Computed values

When a 2D sheet of CaCl2 (calcium chloride) (bilayer, 0° twist, Cl over deeper-lying Cl) is calculated with optB88-vdW, the conduction band minimum below the vacuum level is 2.68 eV.
We ran PBE+D3 on a 2D sheet of BiSbTe3 (bilayer, 180° twist, Te above subsurface Te) (remark: doubtful) and found that its conduction band minimum below the vacuum level is 4.38 eV.
We ran r2SCAN meta-GGA on a 2D sheet of BrPZn2 (parallel-stacked bilayer, Br on top of Zn) and found that its conduction band minimum below the vacuum level is 3.80 eV.
When a 2D sheet of SSeW is calculated with r²SCAN+D3(BJ)+SOC (remark: doubtful), the conduction band minimum below the vacuum level is 3.39 eV.